Calculated properties

We ran G0W0@ωB97X-D3(BJ)//ωB97X-D3(BJ) on gaseous TiCp(OH)3 (name: (cyclopentadienyl)trihydroxotitanium) (remark: not checked against measurements) and found that its BE of occupied level 7 (levels counted from the highest, degeneracies grouped) is 13.7 eV, its BE of occupied level 8 (levels counted from the highest, degeneracies grouped) is 14.2 eV, its BE of occupied level 9 (levels counted from the highest, degeneracies grouped) is 15.5 eV, its BE of occupied level 10 (levels counted from the highest, degeneracies grouped) is 16.1 eV, its BE of occupied level 11 (levels counted from the highest, degeneracies grouped) is 18.0 eV and its BE of occupied level 12 (levels counted from the highest, degeneracies grouped) is 18.4 eV.
We ran G0W0@ωB97X-D3(BJ)//ωB97X-D3(BJ) on gaseous SO2Cl (name: chlorodioxosulfur) (remark: not checked against measurements) and found that its BE of occupied level 7 (levels counted from the highest, degeneracies grouped) is 14.2 eV, its BE of occupied level 8 (levels counted from the highest, degeneracies grouped) is 14.4 eV, its BE of occupied level 9 (levels counted from the highest, degeneracies grouped) is 16.8 eV, its BE of occupied level 10 (levels counted from the highest, degeneracies grouped) is 16.9 eV, its BE of occupied level 11 (levels counted from the highest, degeneracies grouped) is 17.3 eV and its BE of occupied level 12 (levels counted from the highest, degeneracies grouped) is 17.6 eV.
When gaseous S(OEt)2 (name: diethoxosulfur) is calculated with G0W0@ωB97X-D3(BJ)//ωB97X-D3(BJ), the BE of occupied level 7 (levels counted from the highest, degeneracies grouped) is 14.6 eV, the BE of occupied level 8 (levels counted from the highest, degeneracies grouped) is 15.2 eV, the BE of occupied level 9 (levels counted from the highest, degeneracies grouped) is 15.3 eV, the BE of occupied level 10 (levels counted from the highest, degeneracies grouped) is 16.3 eV, the BE of occupied level 11 (levels counted from the highest, degeneracies grouped) is 16.8 eV and the BE of occupied level 12 (levels counted from the highest, degeneracies grouped) is 17.5 eV.
We ran G0W0@ωB97X-D3(BJ)//ωB97X-D3(BJ) on gaseous ZrF3 (name: zirconium trifluoride) (remark: not checked against measurements) and found that its BE of occupied level 7 (levels counted from the highest, degeneracies grouped) is 38.1 eV, its BE of occupied level 8 (levels counted from the highest, degeneracies grouped) is 39.0 eV and its BE of occupied level 9 (levels counted from the highest, degeneracies grouped) is 40.1 eV.
We ran G0W0@ωB97X-D3(BJ)//ωB97X-D3(BJ) on gaseous Nb(NtBu)(OH)3 (name: (tert-butylimido)trihydroxoniobium) (remark: not checked against measurements) and found that its BE of occupied level 7 (levels counted from the highest, degeneracies grouped) is 12.9 eV, its BE of occupied level 8 (levels counted from the highest, degeneracies grouped) is 13.3 eV, its BE of occupied level 9 (levels counted from the highest, degeneracies grouped) is 14.1 eV, its BE of occupied level 10 (levels counted from the highest, degeneracies grouped) is 15.4 eV, its BE of occupied level 11 (levels counted from the highest, degeneracies grouped) is 15.5 eV and its BE of occupied level 12 (levels counted from the highest, degeneracies grouped) is 16.5 eV.
We ran G0W0@ωB97X-D3(BJ)//ωB97X-D3(BJ) on gaseous SiH2(NH2) (name: amidodihydridosilicon) (remark: not checked against measurements) and found that its BE of occupied level 7 (levels counted from the highest, degeneracies grouped) is 14.1 eV, its BE of occupied level 8 (levels counted from the highest, degeneracies grouped) is 17.2 eV, its BE of occupied level 9 (levels counted from the highest, degeneracies grouped) is 17.6 eV, its BE of occupied level 10 (levels counted from the highest, degeneracies grouped) is 18.0 eV and its BE of occupied level 11 (levels counted from the highest, degeneracies grouped) is 27.1 eV.
When gaseous OsS3 (name: osmium trisulfide) is calculated with G0W0@ωB97X-D3(BJ)//ωB97X-D3(BJ) (remark: not checked against measurements), the BE of occupied level 7 (levels counted from the highest, degeneracies grouped) is 13.8 eV, the BE of occupied level 8 (levels counted from the highest, degeneracies grouped) is 21.6 eV and the BE of occupied level 9 (levels counted from the highest, degeneracies grouped) is 22.4 eV.
When gaseous WF4(OH) (name: tetrafluoro(hydroxo)tungsten) is calculated with G0W0@ωB97X-D3(BJ)//ωB97X-D3(BJ) (remark: not checked against measurements), the BE of occupied level 7 (levels counted from the highest, degeneracies grouped) is 15.1 eV, the BE of occupied level 8 (levels counted from the highest, degeneracies grouped) is 15.4 eV, the BE of occupied level 9 (levels counted from the highest, degeneracies grouped) is 15.8 eV, the BE of occupied level 10 (levels counted from the highest, degeneracies grouped) is 16.5 eV, the BE of occupied level 11 (levels counted from the highest, degeneracies grouped) is 16.9 eV and the BE of occupied level 12 (levels counted from the highest, degeneracies grouped) is 17.4 eV.